Calculated properties

Mg$_2$Pd$_3$Sc [P4/mmm], neutral V$_{\mathrm{Pd}}$ center (next to 4 Mg, 6 Pd and 4 Sc), simulation box of 24 atoms by WC → DOS within ~0.4 eV of E$_F$ 0.477 states/eV per atom
Al$_2$WZn [I$\bar{4}$m2] by r2SCAN+D3(BJ)-ATM → DOS within ~0.4 eV of E$_F$ 0.150 states/eV per atom
lead palladium oxide [Imma], neutral V$_{\mathrm{Pb}}$ center, simulation box of 32 atoms by HSE06 → DOS within ~0.4 eV of E$_F$ 0.251 states/eV per atom
beta-molybdenum digermanide, Ni$_{\mathrm{Ge}}$ center, 1 out of 18 by OFR2 → DOS within ~0.4 eV of E$_F$ 0.420 states/eV per atom
CsAgF3 [I4/mcm] by r²SCAN → DOS within ~0.4 eV of E$_F$ 0.255 states/eV per atom
V3MnGa2C2 [P3m1] by HSE06 → DOS within ~0.4 eV of E$_F$ 0.330 states/eV per atom, spin polarisation near the Fermi level -26.80 %, maximum atom-resolved spin moment 3.142 μB
HfNb3WC5 [R3m], V substituting for Hf, 1 in 4 by PBEsol (remark: doubtful: the cells may differ in a second way, such as a distortion that only some of them made, so their differences needn't come from the stated change) → DOS within ~0.4 eV of E$_F$ 0.360 states/eV per atom
HfOZr [Cmmm] by HSE06 → DOS within ~0.4 eV of E$_F$ 0.363 states/eV per atom, Zr$_2$O–Hf$_2$O mixing energy (P42/mnm endmembers as reference) -0.415 meV per atom
AlAsB$_3$N$_3$ [Pm] by AM05 → DOS within ~0.4 eV of E$_F$ 0.156 states/eV per atom
Ni$_{12}$P$_7$Sc$_2$ [P$\bar{6}$], neutral V$_{\mathrm{Sc}}$ center (18-fold site), simulation box of 42 atoms by r2SCAN+rVV10 → DOS within ~0.4 eV of E$_F$ 0.530 states/eV per atom
In$_4$Ir$_2$Y$_3$ [P$\bar{6}$], Au$_{\mathrm{Ir}}$ center (next to 3 In and 6 Y), 8.33% Au-doped by MS-B86bl → DOS within ~0.4 eV of E$_F$ 0.551 states/eV per atom
Hf$_3$VZn$_8$ [Cm], Al$_{\mathrm{Zn}}$ center (site 2 of 4), 1 out of 24 by vdW-DF-cx → DOS within ~0.4 eV of E$_F$ 0.698 states/eV per atom, spin polarisation near the Fermi level -18.94 %, net spin magnetisation per cell 5.733 μB, maximum atom-resolved spin moment 2.047 μB
Ag$_2$Al [Cm] by r2SCAN+D4 → DOS within ~0.4 eV of E$_F$ 0.258 states/eV per atom
hexagonal zirconium monoxide, Pt$_{\mathrm{Zr}}$ center (3-fold site), 11.1% Pt-doped by HSE03+SOC → DOS within ~0.4 eV of E$_F$ 0.151 states/eV per atom
NScZr$_4$ [P$\bar{1}$], neutral H$_{\mathrm{i}}$ center, simulation box of 36 atoms by MS1 → DOS within ~0.4 eV of E$_F$ 0.855 states/eV per atom
Nb$_2$NiPt [P4/mmm], neutral Pt$_{\mathrm{Nb}}$ center, simulation box of 32 atoms by r2SCAN+rVV10 → DOS within ~0.4 eV of E$_F$ 0.701 states/eV per atom
CaCd$_2$Sr [R3m] by PBEsol (remark: doubtful) → DOS within ~0.4 eV of E$_F$ 0.776 states/eV per atom
Cu3AsSe4 [I-42m] by HSE06 → DOS within ~0.4 eV of E$_F$ 0.116 states/eV per atom
Ga$_6$HfZr [P4/mmm], Sn$_{\mathrm{Ga}}$ center (next to 8 Ga and 4 Hf), 1 out of 24 by WC → DOS within ~0.4 eV of E$_F$ 0.445 states/eV per atom
La$_2$Ni$_3$RhSi$_4$ [P$\bar{4}$m2], neutral V$_{\mathrm{Si}}$ center (site 1 of 3), simulation box of 30 atoms by HSE06 → DOS within ~0.4 eV of E$_F$ 0.457 states/eV per atom
CoIn$_6$ [P4/mmm], Mg$_{\mathrm{In}}$ center (site 2 of 3), 1 out of 24 by PBEsol → DOS within ~0.4 eV of E$_F$ 0.598 states/eV per atom
tantalum triselenide [P2$_1$/m] by mBEEF → DOS within ~0.4 eV of E$_F$ 0.178 states/eV per atom
AlAu$_5$Pd$_6$ [Immm], neutral V$_{\mathrm{Au}}$ center (site 2 of 3), simulation box of 24 atoms by PBEsol (remark: doubtful: it relaxed to a cell whose proportions differ from the given one's by over 8%) → DOS within ~0.4 eV of E$_F$ 0.581 states/eV per atom
Cu$_7$Ge [Fm$\bar{3}$m] by MS1 (remark: doubtful) → DOS within ~0.4 eV of E$_F$ 0.307 states/eV per atom